Computed values

compound  symmetry  method  lowest optical phonon at the zone centre (negative if imaginary) [cm⁻¹]
Ba2ZrPbO6  P4/mmm  SevenNet-l3i5 (machine-learned potential)  64.40